{"formula": "CaGeN2", "sg": "Pna21", "xc": "r2SCAN", "crystal density [g cm⁻³]": 4.31, "decomposition energy ΔE_d (compound minus competing phases) [meV atom⁻¹]": 9, "cohesive energy [eV atom⁻¹]": 4.68}
{"formula": "Pr2ScRhO6", "sg": "Pmc21", "xc": "r2SCAN", "crystal density [g cm⁻³]": 6.84, "decomposition energy ΔE_d (compound minus competing phases) [meV atom⁻¹]": 7}
{"formula": "Cs2HgMnCl6", "sg": "Fm-3m", "xc": "r²SCAN+U+rVV10", "crystal density [g cm⁻³]": 4.38, "decomposition energy ΔE_d (compound minus competing phases) [meV atom⁻¹]": 7}
{"formula": "cubic CuSe2", "xc": "r2SCAN", "crystal density [g cm⁻³]": 6.38, "decomposition energy ΔE_d (compound minus competing phases) [meV atom⁻¹]": 6, "cohesive energy [eV atom⁻¹]": 3.11, "Fermi-level density of states [per eV per atom]": 0.57}
{"formula": "Pd3Sb", "sg": "Fm-3m", "xc": "r2SCAN", "crystal density [g cm⁻³]": 11.18, "Fermi-level density of states [per eV per atom]": 0.44}
{"formula": "K2Be2TeS4", "sg": "C2/m", "xc": "r²SCAN+rVV10", "crystal density [g cm⁻³]": 2.79, "decomposition energy ΔE_d (compound minus competing phases) [meV atom⁻¹]": 76, "cohesive energy [eV atom⁻¹]": 3.74}
{"formula": "SrLuMoH7", "sg": "P3m1", "xc": "r2SCAN", "crystal density [g cm⁻³]": 5.72, "decomposition energy ΔE_d (compound minus competing phases) [meV atom⁻¹]": 98, "cohesive energy [eV atom⁻¹]": 3.18}
{"formula": "RuIrBe2", "sg": "Fm-3m", "xc": "r2SCAN", "crystal density [g cm⁻³]": 12.08, "decomposition energy ΔE_d (compound minus competing phases) [meV atom⁻¹]": 90, "cohesive energy [eV atom⁻¹]": 5.63, "Fermi-level density of states [per eV per atom]": 0.71}